Computed values

According to transition-state theory on r2SCAN+rVV10, the reaction O-H* + ZrCp(NMe2)3 → O-Zr(C5H5)(NMe2)2* + HNMe2 (ZrCp(NMe2)3 = (cyclopentadienyl)tris(dimethylamido)zirconium) at a full inhibitor layer of butanethiol (bound by BuSH + OH* → C4H9S* + H2O; 3.3 per nm²) on amorphous HfO<sub>2</sub> surface bearing 6.7 OH groups per nm² (1.19 nm² periodic slab, gas held at 10 Pa) (remark: not checked against measurements; a surface atom is drawn up, over an unknown barrier; from a constrained structure, not a true saddle; one patch of a glass that a learned potential made; with estimated vibrations) has a log10(net TOF / s⁻¹) at 150 °C, without competing reactions of -16.3, a log10(net TOF / s⁻¹) at 250 °C, without competing reactions of -14.2 and a log10(net TOF / s⁻¹) at 350 °C, without competing reactions of -12.8. At the transition-state theory on r2SCAN+rVV10 level, the reaction [C2F3O2]* + HfCl4 → Cl* + [C2F3O2]HfCl3* at a full inhibitor layer of CF3COOH (bound by CF3COOH → C2O2F3* + ½ H2; 6.3 per nm²) on bare Ru(0001) (1.57 nm² cell, gas at 10 Pa) (remark: not checked against measurements; from a constrained structure, not a true saddle; the top may be a constrained point on the way into the layer; with estimated vibrations) shows a log10(net TOF / s⁻¹) at 150 °C, without competing reactions of -19.6, a log10(net TOF / s⁻¹) at 250 °C, without competing reactions of -15.9 and a log10(net TOF / s⁻¹) at 350 °C, without competing reactions of -13.4. According to transition-state theory on optB88-vdW//r2SCAN+rVV10, the reaction MoCl5 → MoCl4* + Cl* at a full inhibitor layer of 1,2-ethanedithiol (bound by ethanedithiol → C2H5S2* + ½ H2; 3.4 per nm²) on pristine (100) surface of TiN (1.78 nm² periodic slab, gas held at 10 Pa) (remark: not checked against measurements; from a constrained structure, not a true saddle; its electronic state is in doubt; other bonds change too; the adsorbed precursor is ionized, so this holds only at about one per cell; the inhibitors move aside, over an unknown barrier; the rate leaves out the wait in a deeper state, so may be far too fast; the reference layer relaxed to a lower form; the top may be a constrained point on the way into the layer; with estimated vibrations) has a log10(net TOF / s⁻¹) at 250 °C, without competing reactions of 4.1, a log10(net TOF / s⁻¹) at 400 °C, without competing reactions of 3.0 and a log10(net TOF / s⁻¹) at 550 °C, without competing reactions of -0.1. At the transition-state theory on r2SCAN+rVV10 level, the reaction Ru(chd)(CO)3 → Ru(CO)3* + chd* (Ru(chd)(CO)3 = tricarbonyl(1,3-cyclohexadiene)ruthenium) at a full inhibitor layer of 3-hexyne (bound by hexyne → C6H9* + ½ H2; 2.7 per nm²), less one molecule per cell, on bare copper(111) (1.48 nm² periodic slab, gas held at 10 Pa) (remark: not checked against measurements; a by-product's leaving isn't counted; from a constrained structure, not a true saddle; the inhibitors move aside, over an unknown barrier; the product can fall back, so it assumes a further step that takes 1 s; the top may be a constrained point on the way into the layer; with estimated vibrations) shows a log10(net TOF / s⁻¹) at 150 °C, without competing reactions of -1.8, a log10(net TOF / s⁻¹) at 250 °C, without competing reactions of -3.9 and a log10(net TOF / s⁻¹) at 350 °C, without competing reactions of -5.3.